DFT results

[r2SCAN+rVV10] non-crystalline HfO2 with 6.7 surface OH groups per square nanometer, reaction Hf(NEtMe)4 → HfC12H32N4(H)* (in which the surface's O-H bond parts, with what it took from the surface in brackets; Hf(NEtMe)4 = tetrakis(ethylmethylamido)hafnium) at a full inhibitor layer of ethanol (bound by EtOH + OH* → C2H5O* + H2O; 5.9 per nm²), less one molecule per cell,, slab cell with a surface area of 1.19 nm² (remark: not checked against measurements; an unconfirmed saddle; crowded by its periodic images; one patch of a glass that a learned potential made): activation barrier from the adsorbed state = 0.71 eV
[HSE06-D3(BJ)//r2SCAN+rVV10] H-covered Si0.5Ge0.5(100)-(2×1) in which both atoms of every dimer carry one H each, reaction Ge-H* + SiCl4 → Ge-SiCl3* + HCl, slab cell with a surface area of 1.22 nm² (remark: r2SCAN+rVV10 missed its lab check on barriers; one random arrangement of the alloy; other bonds change too): activation barrier from the adsorbed state = 1.87 eV, transition-state energy relative to the separated reactants = 1.39 eV